{"formula": "TiSi2-type RuAl₂", "xc": "HISS", "volume [Å³/atom]": 13.5}
{"formula": "In1 Pd2 Te1", "sg": "#187", "xc": "hybrid DFT (HSE06)", "energy of formation [eV/atom]": -0.58}
{"formula": "Fe2 Ni9 Pt1", "sg": "#65", "case": "+1.5% uniaxial strain parallel to [001]", "xc": "DFT-PBEsol", "net moment [μB/atom]": 0.95}
{"formula": "Al1 Mo5 Nb6", "sg": "#71", "xc": "DFT (LDA)", "density of states within about 0.4 eV of the Fermi level [states/eV per atom]": 0.663}
{"formula": "Ta1 Te2", "sg": "#160", "case": "6 GPa", "xc": "BEEF-vdW", "elastic constant C13 [GPa]": 32.84, "elastic constant C33 [GPa]": 111.8, "elastic constant C44 [GPa]": 29.75, "Poisson's ratio (Hill average)": 0.270}
{"formula": "F6 In1 Ti1", "sg": "#166", "xc": "optPBE-vdW", "volume [Å³/atom]": 12.9}
{"formula": "Fe6 Ge4 Zr1", "sg": "#166", "case": "all spins aligned parallel", "xc": "PBEsol+SOC", "density of states within about 0.4 eV of the Fermi level [states/eV per atom]": 1.073, "largest spin moment on one atom [μB]": 1.744, "largest orbital moment on one atom, in size [μB]": 0.052}
{"formula": "C20H10N4O2", "sg": "P-1", "case": "at 3 GPa", "xc": "r2SCAN+D3(BJ)", "calculated smallest direct gap [eV]": 1.226}
{"formula": "NbRh2Co", "sg": "P4/mmm", "xc": "DFT-PBEsol", "density [g/cm³]": 11.08, "mean distance to the nearest neighbour [Å]": 2.661, "lattice constant a [Å]": 3.783, "lattice constant c [Å]": 3.744, "mean distance from the Rh site to its 12 nearest neighbours [Å]": 2.666}
{"formula": "Al7 Co2 Ni1 Ru4", "sg": "#12", "xc": "hybrid DFT (HSE06)", "calculated band gap [eV]": 0.00}
{"formula": "Au3 Si1", "sg": "#221", "xc": "DFT-PBEsol", "volume [Å³/atom]": 16.7}
{"formula": "Ag3 Ga4 Pt1", "sg": "#146", "xc": "vdW-DF3-opt2", "density of states within about 0.2 eV of the Fermi level [states/eV per atom]": 0.385}